Simulation summary

[r2SCAN] ordered Mg₀.₅Zn₀.₅S in R3m, without spin polarization: ΔEf = -1.30 eV per atom
[HSE06] Zn2Be2Se3S in Pmn21: computed band gap = 3.67 eV
[the study of a defect (r2SCAN+rVV10, against HSE06's band edges)] BiW2Se3SBr2Cl in C2, As on Se's site: defect formation enthalpy at mid-gap EF under the growth conditions most favourable to the defect = 0.43 eV
[r2SCAN] Nb₄Cu₃Hg₂ in I4/mmm: atomic volume = 17.1 Å^3/atom
[r2SCAN] LuAuS₂ in R3̄m, (011̄2)-oriented surface: γ_surf = 0.46 J m-2
[r2SCAN+rVV10] In₈As₆Te₃ in P31m: bulk modulus K = 43 GPa
[r2SCAN] Gd₆O(CO₃)₆(OH)₄ in P3: ΔEf = -2.36 eV per atom
[r2SCAN] Co3Ni in P63/mmc, (30-31) surface: γ_surf = 2.60 J m-2